atomic nitrogen bound to Mo(110) in the presence of 2.3 preadsorbed acac ligands per nm², 1.75 nm² cell, acac: acetylacetonate / rev-vdW-DF2 (remark: this method missed its lab check on clean surfaces; the layer has a lower arrangement that the search missed) / formation energy with NH3(g) and H2(g) as reference states -0.91 eV
atomic Ni adsorbed on Ni-terminated δ-Ni2Si(100) (axes b < a < c) precovered with 15.3 Si per nm², surface cell area 1.05 nm² / RPBE//rev-vdW-DF2 (remark: the same calculation in rev-vdW-DF2 missed its lab check on clean surfaces) / formation energy referenced to solid Ni -0.50 eV / coverage-induced change in adsorption energy from the clean surface (positive if weaker) -0.42 eV